{"compound": "CH3C* dissociation into CH3* and C* on the N/Ti-terminated TiN(100) surface", "method": "RPBE//rev-vdW-DF2", "transition-state energy relative to the adsorbed reactant [eV]": 1.69}
{"compound": "surface step from the adsorbed cyclopentadienyl ring to the CHCHCHCHCH adsorbate on tungsten (110)", "method": "RPBE//rev-vdW-DF2", "transition-state energy relative to the adsorbed reactant [eV]": 0.50}
{"compound": "formation of cyclo[CCHCH2CH(O)CHCH]* and H* from cyclo[CH(O)CH2CHCHCHCH]* on the Ru(10-15) facet", "method": "optB88-vdW//rev-vdW-DF2", "remark": "the same calculation in rev-vdW-DF2 missed its lab check", "transition-state energy relative to the adsorbed reactant [eV]": 0.91}
{"compound": "transfer of one oxygen atom from adsorbed MoO(OH)Cl2 to the Mo/N-terminated β-Mo2N(001) surface to leave adsorbed Mo(OH)Cl2", "method": "rev-vdW-DF2", "remark": "this method missed its lab check; the program warned about an electronic state", "transition-state energy relative to the adsorbed reactant [eV]": 1.68}
{"compound": "the reaction cyclo[C(CH2CH3)(SiCl3)CHCHCHCH]* → (EtCp)* + SiCl3* on Ni/Si-terminated NiSi(010) (axes b < a < c)", "method": "RPBE//rev-vdW-DF2", "remark": "the barrier may be too low, as DFT didn't follow the whole path", "transition-state energy relative to the adsorbed reactant [eV]": 1.98, "energy of the activated complex relative to the reactant in the gas phase [eV]": 1.55}
{"compound": "F atom transfer from adsorbed SiF3 to the Si-terminated NiSi2(111) surface, leaving SiF2*", "method": "RPBE//rev-vdW-DF2", "transition-state energy relative to the adsorbed reactant [eV]": 1.18}
{"compound": "dissociation of adsorbed Al(CH3)2BrCl into adsorbed Al(CH3)BrCl and CH3 on the Al-terminated Al3Ta(110) surface", "method": "RPBE//rev-vdW-DF2", "remark": "only an estimate, as no saddle converged", "transition-state energy relative to the adsorbed reactant [eV]": 1.13}
{"compound": "breakdown of CH3NH already adsorbed on molybdenum (111) into CH3* and NH*", "method": "optB88-vdW//rev-vdW-DF2", "remark": "the same calculation in rev-vdW-DF2 missed its lab check", "transition-state energy relative to the adsorbed reactant [eV]": 1.56}
{"compound": "the reaction CH2CHCHCHCCH* → CHCHCHCHCCH* + H* on Al-terminated θ-CuAl2(001)", "method": "optB88-vdW//rev-vdW-DF2", "remark": "the same calculation in rev-vdW-DF2 missed its lab check", "transition-state energy relative to the adsorbed reactant [eV]": 1.31, "energy of the activated complex relative to the reactant in the gas phase [eV]": -1.88}
{"compound": "formation of SiCl2OC(CH3)(CHC(CH3)(O))* and Cl* from SiCl3OC(CH3)(CHC(CH3)(O))* on the PtSi(011) surface terminated by Si atoms (axes chosen so that b < a < c)", "method": "rev-vdW-DF2", "remark": "this method missed its lab check; a lower, chelated state may have been missed", "transition-state energy relative to the adsorbed reactant [eV]": 0.88}
{"compound": "CH2C(C)N* dissociation to CH2CC* + N* over the hexagonal MoSi2(10-11) surface with Si termination", "method": "r²SCAN+rVV10//rev-vdW-DF2", "remark": "the same calculation in rev-vdW-DF2 missed its lab check", "transition-state energy relative to the adsorbed reactant [eV]": 1.59}
{"compound": "reaction Ti(C6H6)* → Ti(cyclo[CCHCHCHCHCH])* + H* on Si-terminated C54-TiSi2(111)", "method": "r²SCAN+rVV10//rev-vdW-DF2", "remark": "the same calculation in rev-vdW-DF2 missed its lab check; the barrier may be too low, as DFT didn't follow the whole path", "transition-state energy relative to the adsorbed reactant [eV]": 1.97}
{"compound": "Si(CH3)3(OC(CH3)(CHC(CH3)(O)))* dissociation to CH3* + Si(CH3)2(OC(CH3)(CHC(CH3)(O)))* on the (111) facet of iridium", "method": "r²SCAN+rVV10//rev-vdW-DF2", "remark": "the same calculation in rev-vdW-DF2 missed its lab check", "transition-state energy relative to the adsorbed reactant [eV]": 1.14, "energy of the activated complex relative to the reactant in the gas phase [eV]": -1.64}
{"compound": "H atom transfer from adsorbed CH3C(CH)O to the Al-terminated RuAl(100) surface, leaving CH3C(C)O*", "method": "optB88-vdW//rev-vdW-DF2", "remark": "the same calculation in rev-vdW-DF2 missed its lab check; a much lower path may exist", "transition-state energy relative to the adsorbed reactant [eV]": 1.60}
{"compound": "surface reaction SiCl3N(C(CH3)(NCH(CH3)2))(CH(CH3)2)(ads) → SiCl2N(C(CH3)(NCH(CH3)2))(CH(CH3)2)(ads) + Cl(ads) on CoSi(100) with Co/Si termination", "method": "RPBE//rev-vdW-DF2", "remark": "a lower, chelated state may have been missed; the reactant is unbound in this method, so this means little", "transition-state energy relative to the adsorbed reactant [eV]": 0.76}
{"compound": "reaction Al(CH3)2(Cp)* → Al(CH3)2* + (Cp)* on Al-terminated γ-TiAl(110)", "method": "r²SCAN+rVV10//rev-vdW-DF2", "remark": "the same calculation in rev-vdW-DF2 missed its lab check; only an estimate, as no saddle converged; the slab's lower magnetic state isn't used; further bonds break past the saddle", "transition-state energy relative to the adsorbed reactant [eV]": 0.37, "energy of the activated complex relative to the reactant in the gas phase [eV]": -0.92}
{"compound": "reaction cyclo[CCHCHCHCH]* → CHCHCHCHC* on Ru/Si-terminated CsCl-type RuSi(110)", "method": "optB88-vdW//rev-vdW-DF2", "remark": "the same calculation in rev-vdW-DF2 missed its lab check", "transition-state energy relative to the adsorbed reactant [eV]": 1.35}
{"compound": "the reaction C2H6* → 2 CH3* on Rh(111)", "method": "optB88-vdW//rev-vdW-DF2", "remark": "the same calculation in rev-vdW-DF2 missed its lab check", "transition-state energy relative to the adsorbed reactant [eV]": 2.07, "energy of the activated complex relative to the reactant in the gas phase [eV]": 1.72}
{"compound": "RhF2(ads) → RhF(ads) + F(ads) on RhAl(110) with mixed Al/Rh termination", "method": "optB88-vdW//rev-vdW-DF2", "remark": "the same calculation in rev-vdW-DF2 missed its lab check; further bonds break past the saddle", "transition-state energy relative to the adsorbed reactant [eV]": 0.39}
{"compound": "CH3N(CH)CH3(ads) → CH3N(C)CH3(ads) + H(ads) on CoAl(110) with mixed Al/Co termination", "method": "rev-vdW-DF2", "remark": "this method missed its lab check; the saddle is mainly another motion than the bond's breaking", "transition-state energy relative to the adsorbed reactant [eV]": 0.16}
{"compound": "cleavage of hydrogen from surface-bound SiHCl2, with SiCl2 and H both staying adsorbed, on tetragonal WSi2(112) terminated by silicon", "method": "r²SCAN+rVV10//rev-vdW-DF2", "remark": "the same calculation in rev-vdW-DF2 missed its lab check", "transition-state energy relative to the adsorbed reactant [eV]": 0.65}
{"compound": "Cl atom transfer from adsorbed SiH3Cl to the Si-terminated NbSi2(10-12) surface, leaving SiH3*", "method": "RPBE//rev-vdW-DF2", "transition-state energy relative to the adsorbed reactant [eV]": 0.24, "energy of the activated complex relative to the reactant in the gas phase [eV]": 0.02}
{"compound": "the reaction CH3CH(CH)NCHCNC(CH2)CH2* → CH3CH(C)NCHCNC(CH2)CH2* + H* on Ni(111)", "method": "r²SCAN+rVV10//rev-vdW-DF2", "remark": "the same calculation in rev-vdW-DF2 missed its lab check; its magnetic state may differ from rev-vdW-DF2's", "transition-state energy relative to the adsorbed reactant [eV]": 0.78}
{"compound": "breakdown of CHCHO already adsorbed on copper (111) into HCO* and CH*", "method": "rev-vdW-DF2", "remark": "this method missed its lab check", "transition-state energy relative to the adsorbed reactant [eV]": 1.86}
{"compound": "SiH3CH3_ad → SiH2CH3_ad + H_ad on IrSi (011) (Si-terminated, axes b < a < c)", "method": "RPBE//rev-vdW-DF2", "remark": "the saddle has no imaginary mode on a rigid slab; it probably has a faster way to split; the saddle is mainly another motion than the bond's breaking; the reactant is unbound in this method, so this means little", "transition-state energy relative to the adsorbed reactant [eV]": 0.10}
{"compound": "reaction AlH3(N(CH3)3)* → AlH3* + N(CH3)3* on Al/Ni-terminated NiAl(110) precovered with 1.8 (Cp) per nm²", "system": "supercell area of 1.64 nm²", "method": "rev-vdW-DF2", "remark": "this method missed its lab check on clean surfaces' barriers; only an estimate, as no saddle converged", "transition-state energy relative to the adsorbed reactant [eV]": 0.87, "energy of the activated complex relative to the reactant in the gas phase [eV]": -0.98}